Calculated properties

reaction Al(CH3)2Cl* → Al(CH3)Cl* + CH3* on Al-terminated γ-TiAl(110) precovered with 3.7 CH3CH(CH3)O per nm², slab cell with a surface area of 1.37 nm² by optB88-vdW//rev-vdW-DF2 (remark: the same calculation in rev-vdW-DF2 missed its lab check on clean surfaces' barriers; the layer rearranges into a higher form than its reference, and a lower one may exist; the search may have missed a lower arrangement of the layer; any barrier to entering the layer is left out; no saddle, as the path falls straight to the products) => energy of the proposed path's top relative to the gas-phase reactant -0.34 eV
surface Co(CO)3(NO) splitting into Co(CO)2(NO) and CO, all adsorbed, on Co/Si-terminated CoSi(100) precovered with 4.3 I per nm², slab cell with a surface area of 1.17 nm² by RPBE//rev-vdW-DF2 (remark: the barrier may be far too high, as the top wasn't joined to the reactant; any barrier to entering the layer is left out; no saddle, as the path falls straight to the products) => energy of the proposed path's top relative to the gas-phase reactant 1.48 eV
surface reaction Al(CH3)3_ads → Al(CH3)2_ads + CH3_ads on Ru(10-15) with an Al precoverage of 5.9 × 10¹⁴ atoms/cm², slab cell with a surface area of 1.35 nm² by rev-vdW-DF2 (remark: this method missed its lab check on clean surfaces' barriers; no saddle, as the path falls straight to the products; further bonds break past the saddle) => energy of the proposed path's top relative to the gas-phase reactant -1.79 eV
AlH(CH3)2_ads → AlH(CH3)_ads + CH3_ads on the Al/Rh-terminated (110) face of RhAl (areal density of preadsorbed Rh = 15.8 nm⁻²), slab cell with a surface area of 1.01 nm² by optB88-vdW//rev-vdW-DF2 (remark: the same calculation in rev-vdW-DF2 missed its lab check on clean surfaces' barriers; the barrier may be far too high, as the top wasn't joined to the reactant; no saddle, as the path falls straight to the products) => energy of the proposed path's top relative to the gas-phase reactant -2.83 eV
*O3 → *O2 + *O over Ni(111) by rev-vdW-DF2 (remark: this method missed its lab check; it probably has a faster way to split; no saddle, as the path falls straight to the products; further bonds break past the saddle) => energy of the proposed path's top relative to the gas-phase reactant -2.95 eV
Co(acac)3* decomposition to Co(acac)2* and acac* over Co(0001), acac: acetylacetonate by RPBE//rev-vdW-DF2 (remark: close to its periodic image, so may depend on the cell's size; it probably has a faster way to split; no saddle, and the path may rise further) => energy of the proposed path's top relative to the gas-phase reactant 2.11 eV
elementary step SiH2Cl2* → SiHCl2* + H* on NbSi2(10-12) (Si termination) with CH3 pre-adsorbed at 7.8 per nm², slab cell with a surface area of 1.53 nm² by RPBE//rev-vdW-DF2 (remark: the surface itself rearranges; the layer rearranges into a higher form than its reference, and a lower one may exist; may include a further rebuilding of the surface; the barrier may be far too high, as the top wasn't joined to the reactant; any barrier to entering the layer is left out; no saddle, as the path falls straight to the products) => energy of the proposed path's top relative to the gas-phase reactant 1.96 eV
Mo(acac)3(ads) → Mo(acac)2(ads) + acac(ads) on acac-precovered Mo(110) (1.1 acac/nm²), 1.75 nm² cell, acac: acetylacetonate by optB88-vdW//rev-vdW-DF2 (remark: the same calculation in rev-vdW-DF2 missed its lab check on clean surfaces' barriers; the barrier may be far too high, as the path may not begin at the reactant's lowest pose; the layer rearranges into a higher form than its reference, and a lower one may exist; close to its periodic image, so may depend on the cell's size; the search may have missed a lower arrangement of the layer; no saddle, and the path may rise further) => energy of the proposed path's top relative to the gas-phase reactant -5.35 eV
reaction Si2H6* → SiH3SiH2* + H* on Si-terminated PtSi(011) (axes b < a < c) precovered with 17.7 Pt per nm², slab cell with a surface area of 1.58 nm² by rev-vdW-DF2 (remark: this method missed its lab check on clean surfaces' barriers; no saddle, as the path falls straight to the products; a reactant or product has no intact minimum) => energy of the proposed path's top relative to the gas-phase reactant -0.26 eV
surface reaction Ir(CH2CHCH2)3_ads → Ir(CH2CHCH2)2(CH2CHCH)_ads + H_ads on Ir(111) with 3.7 × 10¹⁴ cm⁻² of preadsorbed NH, slab cell with a surface area of 1.61 nm² by RPBE//rev-vdW-DF2 (remark: counts from the reactant's rearranged layer; the top may be too high, as its layer is in a higher form than the reactant's; the search may have missed a lower arrangement of the layer; the barrier may be far too high, as the top wasn't joined to the reactant; the barrier may be too low, as DFT didn't follow the whole path; any barrier to entering the layer is left out; no saddle, as the path falls straight to the products) => energy of the proposed path's top relative to the gas-phase reactant 2.35 eV
surface reaction TiBr4* → TiBr3* + Br* on the silicon-terminated (111) face of C54-phase TiSi2 at an initial N(CH3)2 coverage of 3.7 per nm², slab cell with a surface area of 1.36 nm² by r²SCAN+rVV10//rev-vdW-DF2 (remark: the same calculation in rev-vdW-DF2 missed its lab check on clean surfaces' barriers; the surface itself rearranges; the layer rearranges into a higher form than its reference, and a lower one may exist; the barrier may be far too high, as the top wasn't joined to the reactant; no saddle, as the path falls straight to the products) => energy of the proposed path's top relative to the gas-phase reactant 0.55 eV
O2(a) → 2 O(a) over Rh(211) predosed with O to 7.5 atoms/nm², slab cell with a surface area of 1.07 nm² by RPBE//rev-vdW-DF2 (remark: the layer rearranges into a higher form than its reference, and a lower one may exist; any barrier to entering the layer is left out; no saddle, as the path falls straight to the products) => energy of the proposed path's top relative to the gas-phase reactant -0.28 eV
AlH(CH3)2(a) → Al(CH3)2(a) + H(a) on Al-terminated Al3Ti(110) predosed to a coverage of 17.9 Ti atoms/nm², slab cell with a surface area of 1.4 nm² by optB88-vdW//rev-vdW-DF2 (remark: the same calculation in rev-vdW-DF2 missed its lab check on clean surfaces' barriers; the surface itself rearranges; the program warned about an electronic state; no saddle, as the path falls straight to the products; a reactant or product has no intact minimum) => energy of the proposed path's top relative to the gas-phase reactant -3.82 eV
reaction Sc(MeCp)3* → Sc(MeCp)2* + (MeCp)* on Al/Sc-terminated Al3Sc(111) precovered with 2.0 (MeCp) per nm², slab cell with a surface area of 2.03 nm² by optB88-vdW//rev-vdW-DF2 (remark: the same calculation in rev-vdW-DF2 missed its lab check on clean surfaces' barriers; the barrier may be too high, as the path starts above the reactants' lowest state; the surface itself rearranges; the layer rearranges into a higher form than its reference, and a lower one may exist; any barrier to entering the layer is left out; no saddle, and the path may rise further) => energy of the proposed path's top relative to the gas-phase reactant -0.88 eV
the reaction MoO2Br2* → MoO2Br* + Br* on Si-terminated tetragonal MoSi2(112) precovered with 6.5 Br per nm², 1.24 nm² cell by optB88-vdW//rev-vdW-DF2 (remark: the same calculation in rev-vdW-DF2 missed its lab check on clean surfaces' barriers; the layer has a lower arrangement that the search missed; the surface itself rearranges; no saddle, and the path may rise further) => energy of the proposed path's top relative to the gas-phase reactant -1.23 eV
elementary step AlCl3* → AlCl2* + Cl* on Al3Ta(110) (Al termination) with CH3 pre-adsorbed at 8.6 per nm², slab cell with a surface area of 1.4 nm² by RPBE//rev-vdW-DF2 (remark: the layer has a lower arrangement that the search missed; any barrier to entering the layer is left out; no saddle was found on the path) => energy of the proposed path's top relative to the gas-phase reactant 3.03 eV